Simulation summary

crystal, system, method, remark, nuclear quadrupole coupling constant C_Q of ⁶⁷Zn [MHz]
amorphous In-Ga-Zn oxide (In:Ga:Zn = 1:1:4), "Zn atom (bonded to 4 O at 1.95 to 2.09 Å), defect-free, quenched sample 4", r2SCAN with semicore states, such values missed their lab check; a learned potential made the glass, -19.0